DFT results

BEEF-vdW on rev-vdW-DF2 geometries predicts that an ordered monolayer of the carboxylic acid C7H6O2 (R-COOH → RCOO* + H*, R = phenyl, H* on a surface anion) on clean anatase TiO2(101) surface (coverage 2.58 molecules nm⁻², 1 per surface cell) (remark: not checked against measurements) has a reaction energy per molecule (from the uncoated surface and the gas, negative if favourable) of -1.09 eV.
DD-RSH-CAM gives Na on B's site in BN (F-43m) a zero phonon line (electron capture at charge -1) of 3.75 eV, a relaxation energy (electron capture at charge -1) of 0.68 eV, a mean phonon energy (electron capture at charge -1) of 131 meV, a lower bound on the Huang Rhys factor (electron capture at charge -1) of 5.2, a classical barrier to nonradiative capture (electron capture at charge -1) of 3.42 eV and an emission peak if radiative (electron capture at charge -1) of 3.06 eV.
r2SCAN-D4/SMD//B3LYP-D4 with 12 explicit outer waters gives the aqueous speciation reaction [Hf(OH)4(H2O)2] + C2H5NO2 = [Hf(C2H4NO2)(OH)3(H2O)2] + H2O (ligand, in any protonation state: acetohydroxamate) (remark: not checked against measurements, and ωB97M-V/SMD's mean absolute error on binding constants is 1.8 log units) a log10 of the equilibrium constant at 25 °C of 8.8.
optB88-vdW//rev-vdW-DF2 predicts that adsorbed SiH on Si-terminated IrSi(011), with lattice axes ordered b < a < c (slab cell with a surface area of 1.57 nm²) (remark: not checked against measurements; at best metastable in rev-vdW-DF2) has a mean formation energy per adsorbate (5.1 per nm², against SiH4(g) and H2(g)) of -1.05 eV and a mean formation energy per adsorbate (10.2 per nm², against SiH4(g) and H2(g)) of -0.55 eV.
vdW-DF2 predicts that EtSH adsorbed on Ru(0001), with a full layer of H in fcc hollows (intact molecule, surface coverage 0.99 nm^-2) (remark: not checked against measurements) has an adsorption energy (negative if bound) of -0.34 eV.
harmonic transition-state theory on rev-vdW-DF2 predicts that the elementary step Co(CH3N(CH3)CH2CHN(CH3)CH3)* ⟶ Co* + CH3N(CH3)CH2CHN(CH3)CH3* on Al/Co-terminated CoAl(110) (remark: this method missed its lab check on barriers; the program warned about an electronic state) has a log10 of the backward rate constant in s⁻¹ (300 °C, per site at unit coverages) of 2.2.
PBEsol on HSE06 geometries gives a Si dangling bond (backed by three Si) (charge 0; spin moment 1 μB; 1.1 Å into the Si from the Si/SiO2 interface at the channel's upper face; nearest its centre are Si at 0.0 Å, Si at 2.3 Å and Si at 2.3 Å) in a stack of Si(001)/nitrided SiO2/HfO2 stack (remark: atoms' shifts narrowly missed their lab check; one small model of the interface) an initial-state Si 2p binding-energy shift caused by the defect (one atom 3.9 Å from the defect's centre, the lower in value of 2 sorts there) of -0.06 eV and an initial-state Si 2p binding-energy shift caused by the defect (one atom 3.9 Å from the defect's centre, the higher in value of 2 sorts there) of 0.01 eV.
r2SCAN gives A15 Ta3Sb (r2SCAN-optimized geometry) a mean Fermi velocity of 4.11 ×10⁵ m/s.